## GaSe, 2D sheet, bilayer, parallel stacking, Se over Ga
r²SCAN+D3(BJ) results
binding energy of the two layers: 0.253 J/m²

## ZnPbHg₂S₂Te₂ [P3m1, no. 156], 3:3 superlattice
DFT-PBE results
volume: 31.7 Å³/atom

## NbMoS₄ [Cm, no. 8]
r²SCAN+D3(BJ) results
lattice constant a: 12.14 Å
lattice constant b: 3.260 Å
lattice constant c: 5.656 Å
density: 4.763 g/cm³
mean distance to the nearest neighbour: 2.418 Å
β of the conventional cell: 99.01 °

## In₆N₂P₂SbAs [P3m1, no. 156], 2:2 superlattice
DFT-PBEsol results
volume: 24.0 Å³/atom

## NbW₂CrAsP [Pm, no. 6], 2:2 superlattice
PET-OMat-S (machine-learned potential) results
shear modulus (Hill average): 111.8 GPa
Young's modulus (Hill average): 275.9 GPa

## ordered TaWGe₀.₅Si₃.₅ [Imm2, no. 44], 1:1 superlattice
DFT-PBE results
density of states within about 0.4 eV of the Fermi level: 0.245 states/eV per atom

## SnSiCS, 2D sheet, 2L, θ = 180°, Sn atop Sn
HSE03 results
remark: doubtful
ionization potential: 3.59 eV

## Be₂Fe₂CoNiSi₂ [P-4m2, no. 115], 1:1 superlattice
SevenNet-0 (machine-learned potential) results
bulk modulus: 195 GPa